compound	symmetry	method	mean Cu-site bond distance (CN = 4) [Å]
Zn3CuO4	Cm	GGA-PBE	2.000